First-principles data

At the RPBE//r2SCAN+rVV10 level, the reaction Mg(CH3)2* → Mg vacancy + Mg(CH3)2(g) at a top Mg atom (originally bonded to 5 F) on (110)-oriented MgF2 surface (1.58 nm² cell) (remark: not checked against measurements) shows an etch product desorption energy of 1.08 eV.